Calculated properties

PBEsol predicts that a neutral Cᵢ center in Ni₂RhHf (P4/mmm, tetragonal) (pure-element reservoirs, 32-atom supercell) has a formation energy E_f of -0.84 eV.

PET-OMat-S (machine-learned potential) predicts that a neutral Va_Hg center (site 1 of 3) in ZnHg₃MgTe₅ (Cm, monoclinic) (pure-element reservoirs, 30-atom supercell) has a formation energy E_f of 1.37 eV.

HSE06 predicts that Li8Be4SnGe3 (P-43m) has a calculated E_gap of 0.46 eV.

r²SCAN gives Pt₉Fe₂V (P4/mmm, tetragonal) a density of states within about 0.4 eV of the Fermi energy of 0.785 states/eV per atom, a DOS spin polarization near E_F of -5.79 % and a maximum atom-resolved spin moment of 3.635 Bohr magnetons.

HISS gives a Re_Zr center in c-Zr₃N₄ (I-43d, cubic) (substitution level 1/12) a calculated widest band gap in the vicinity of the Fermi level of 1.203 eV, a calculated E_gap (HOMO-LUMO) of 1.203 eV, a cell spin magnetic moment of 1 Bohr magnetons and a maximum atom-resolved spin moment of 0.511 Bohr magnetons. In experiments on undoped Zr3N4 (cubic Th3P4 type, I-43d), the band gap is 1.6 eV (direct; spectroscopy combined with theory, soft X-ray spectroscopy).

r²SCAN predicts that the (0 1 0) surface plane of CrCuBaTe₃ (P2₁/m, monoclinic) (10.5 Å slab) has a work function of 4.07 eV.

PBEsol predicts that the (11-20) surface plane of Sc₂AsS (R-3m, rhombohedral) (3.7 Å slab) has a density of states within about 0.2 eV of the Fermi energy of 0.644 states/eV per atom.

r²SCAN gives the (11-20) surface plane of PtLuP (P-6m2, hexagonal) (10.1 Å slab) an E_surf of 1.54 J/m^2.